DFT results

Formula  Symmetry  Case  Functional  Result
MnSbS2Br  C2/m, monoclinic  -3% biaxial strain in the (001) plane  MACE-MPA-0 (machine-learned potential)  total energy per atom referenced to zero strain 9.653 meV/atom; mean in-plane stress σ_∥ (positive = tensile) -2.180 GPa
CoNiSi2  Pmn21  +5.4% shear strain between [010] and [001]  GFN1-xTB (tight binding)  total energy per atom referenced to zero strain 9.207 meV/atom; shear stress 4.173 GPa